Computed values

HfNiAl5 [P4/mmm], neutral Ni interstitial, 28-atom cell, from the pure elements
functional: DFT (r2SCAN)
formation energy: -0.5 eV

Ni2ZnAl2 [P-3m1], neutral Ni vacancy, 30-atom cell, from the pure elements
functional: DFT (LDA)
remark: doubtful: it includes the strain energy of another functional's geometry
formation energy: 1.7 eV

hexagonal Ge2Bi2Te5, neutral vacant tellurium site (next to 3 Ge), relative to the pure elements, supercell of 36 atoms
functional: SCAN+rVV10
remark: doubtful: it includes the strain energy of another functional's geometry
formation energy: 2.0 eV

SnGa2In9 [Pmmm], neutral vacant indium site (site 6 of 6), relative to the pure elements, supercell of 24 atoms
functional: DFT (r2SCAN)
formation energy: 0.0 eV

SnScY [P4/nmm], neutral vacant scandium site, relative to the pure elements, supercell of 24 atoms
functional: PET-OMat-S (machine-learned potential)
formation energy: 1.6 eV

BiNa2Cs [P-3m1], neutral vacant sodium site (11-fold site), relative to the pure elements, supercell of 32 atoms
functional: PBEsol+D3(BJ)
remark: doubtful: it includes the strain energy of another functional's geometry
formation energy: 1.7 eV

ordered InAs0.375Sb0.625 [R3m], neutral vacant indium site (site 2 of 8), relative to the pure elements, supercell of 48 atoms
functional: DFT-PBEsol
formation energy: 1.9 eV

Pt5YMg4 [P4/mmm], neutral platinum antisite on the magnesium site (10-fold site), relative to the pure elements, supercell of 40 atoms
functional: r2SCAN+SOC
remark: doubtful: it includes the strain energy of another functional's geometry
formation energy: 1.3 eV